Simulation summary

Q: What does r2SCAN+rVV10 give for KWO3 (Pn-3)?
A: The crystal density is 6.42 g cm⁻³, the signed distance to the hull of all other phases (positive above) is 97 meV atom⁻¹ and the E<sub>coh</sub> per atom is 5.87 eV/atom.

Q: What does r²SCAN give for Ti<sub>4</sub>Th<sub>3</sub>Ac<sub>5</sub>N<sub>14</sub> (P4mm, #99)?
A: The crystal density is 9.03 g cm⁻³, the signed distance to the hull of all other phases (positive above) is -78 meV atom⁻¹, the E<sub>coh</sub> per atom is 6.39 eV/atom and the DOS(E<sub>F</sub>) is 0.07 per eV per atom.

Q: What does r²SCAN give for CuTmO<sub>2</sub> (P2/c, #13)?
A: The crystal density is 7.98 g cm⁻³ and the signed distance to the hull of all other phases (positive above) is 48 meV atom⁻¹.

Q: What does r²SCAN give for ScBO3 (Cmcm)?
A: The crystal density is 3.63 g cm⁻³, the signed distance to the hull of all other phases (positive above) is 28 meV atom⁻¹ and the E<sub>coh</sub> per atom is 6.99 eV/atom.
Experimentally, ScBO3 (calcite, R-3c) has a density of 3.47 g/cm³ (X-ray).

Task: estimate the r²SCAN result for Al<sub>3</sub>Ni<sub>4</sub>Ge (Im-3m, #229).
Answer: crystal density 6.84 g cm⁻³, signed distance to the hull of all other phases (positive above) 52 meV atom⁻¹, E<sub>coh</sub> per atom 4.68 eV/atom and DOS(E<sub>F</sub>) 0.33 per eV per atom

Task: estimate the r²SCAN result for SrMgCl4 (I41/a).
Answer: crystal density 2.69 g cm⁻³, signed distance to the hull of all other phases (positive above) 26 meV atom⁻¹ and E<sub>coh</sub> per atom 3.91 eV/atom

Task: estimate the r²SCAN result for Pt<sub>4</sub>Pa<sub>3</sub>Y (P-1, #2).
Answer: crystal density 14.64 g cm⁻³, signed distance to the hull of all other phases (positive above) 5 meV atom⁻¹, E<sub>coh</sub> per atom 6.84 eV/atom and DOS(E<sub>F</sub>) 0.89 per eV per atom

Q: What does r²SCAN give for Mn<sub>4</sub>GeSb (P4mm, #99)?
A: The crystal density is 6.62 g cm⁻³, the signed distance to the hull of all other phases (positive above) is 25 meV atom⁻¹, the E<sub>coh</sub> per atom is 3.38 eV/atom and the DOS(E<sub>F</sub>) is 0.38 per eV per atom.

Task: estimate the r²SCAN result for Os<sub>2</sub>YB<sub>2</sub> (I4/mmm, #139).
Answer: crystal density 10.80 g cm⁻³, signed distance to the hull of all other phases (positive above) 89 meV atom⁻¹, E<sub>coh</sub> per atom 7.00 eV/atom and DOS(E<sub>F</sub>) 0.45 per eV per atom

Task: estimate the r²SCAN result for Co2NiGa3 (P-3m1).
Answer: crystal density 9.03 g cm⁻³, signed distance to the hull of all other phases (positive above) 22 meV atom⁻¹, E<sub>coh</sub> per atom 4.02 eV/atom and DOS(E<sub>F</sub>) 0.31 per eV per atom

Task: estimate the r²SCAN result for Ti3Pt2C2 (P-3m1).
Answer: crystal density 10.47 g cm⁻³, signed distance to the hull of all other phases (positive above) 149 meV atom⁻¹, E<sub>coh</sub> per atom 6.64 eV/atom and DOS(E<sub>F</sub>) 0.39 per eV per atom

Q: What does r²SCAN give for Al<sub>4</sub>CuPt (P4/mmm, #123)?
A: The crystal density is 6.15 g cm⁻³, the signed distance to the hull of all other phases (positive above) is 4 meV atom⁻¹, the E<sub>coh</sub> per atom is 4.58 eV/atom and the DOS(E<sub>F</sub>) is 0.35 per eV per atom.